Simulation summary

| Crystal | Space group | Case | Method | Calculated band gap [eV] |
|---|---|---|---|---|
| (0 1 0)-oriented AgBiO2 surface | No. 12 | t_film = 8.8 Å | HSE06 hybrid DFT | 2.14 |